We ran HSE06 on tetragonal CuScY [I4mm, No. 107] and found that its E_f is -0.15 eV/atom.
We ran r²SCAN on monoclinic Al3Bi3CdTe3Zn2 [Cm, No. 8] and found that its E_f is -0.28 eV/atom.
We ran r²SCAN+rVV10 on monoclinic Cl5GaNa4 [C2/m, No. 12] and found that its E_f is -1.85 eV/atom.
When tetragonal BeGe2Sb4Zn [I-4, No. 82] is calculated with r²SCAN, the E_f is -0.02 eV/atom.
We ran PBEsol+D3(BJ) on Ga5P2As3 [I-4m2] and found that its E_f is -0.31 eV/atom.
We ran HSE06 on BePbSb2 [I-42d] and found that its E_f is 0.06 eV/atom.
When orthorhombic B2W [Pmmn, No. 59] is calculated with RPA@r²SCAN, the E_f is -0.34 eV/atom.
When CsTlY2Se4 [P-6m2] is calculated with PET-OMAD-S (machine-learned potential), the E_f is -1.57 eV/atom.
We ran PET-OMat-S (machine-learned potential) on tetragonal CdGe2P4Zn [I-4, No. 82] and found that its E_f is -0.16 eV/atom.
When bixbyite In2O3 [Ia-3] is calculated with SevenNet-l3i5 (machine-learned potential), the E_f is -1.59 eV/atom. As measured, it has a formation enthalpy of -1.92 eV/atom (C-M2O3 type, 298 K).
When Pt2AuCu2 [C2/m] is calculated with r²SCAN, the E_f is -0.07 eV/atom.
We ran r²SCAN+rVV10 on WSnPtS6 [Cm] and found that its E_f is -0.50 eV/atom.